Simulation summary

1. hydroxylated (101) face of α-cristobalite SiO2 with 4.9 OH nm⁻² present as single silanols, band of the torsion of OH bonded to B (mixed with the skeletal bend at B bonded to three O; the lower in wavenumber of 2 such; 2 modes per cell) at the reacting site before the step B-O-H* + Hf(NMe2)4 → B-O-Hf(NMe2)3* + HNMe2 (earlier: BCl3 binds at O-H and loses Cl as HCl, then H2O replaces the grafted group's Cl with OH, releasing HCl (twice)), 1.6 nm² cell: rev-vdW-DF2 (remark: not checked against measurements; less sure, as it couples to atoms that were held) IIR per cell (E ⊥ surface) 82 km/mol